Crystal & Symmetry & Case & Functional & Energy relative to the unstrained cell [meV/atom] & Mean in-plane stress, positive in tension [GPa] \\
\hline
tetragonal B$_{2}$PAs & P$\bar{4}$m2 & under biaxial strain of +1.5% in the (100) plane, other dimensions fixed & PET-OMat-S (machine-learned potential) & 6.547 & 5.277 \\